Calculated properties

compound  case  method  result
first transition state in the aqueous cleavage of the Ta-N bond of TaO(OH)2-NHTaO(OH)2 (a cluster model of the oxidised surface of a nitride of Ta) by HF2⁻  3 further explicit waters, etchant at 1 mol/L, a path on which the metal first binds the new group; at this point: Ta-F forms and H transfer  ωB97M-V/SMD//B3LYP-D4  WBI(Ta–N_leaving) 0.53; IAO charge on the central Ta atom 1.92 e; leaving-nitrogen IAO charge -0.95 e; Wiberg bond index (WBI) for the incipient Ta–F bond 0.04
second intermediate in the aqueous cleavage of the Ta-N bond of TaO(OH)2-NHTaO(OH)2 (a cluster model of the oxidised surface of a nitride of Ta) by H2O2 (keeping its O-O bond)  3 further explicit waters, etchant at 1 mol/L, a path on which the metal first binds the new group; at this point: with the bond whole and a new group other than water on the metal  ωB97M-V/SMD//B3LYP-D4  WBI(Ta–N_leaving) 0.37; IAO charge on the central Ta atom 1.95 e; leaving-nitrogen IAO charge -0.95 e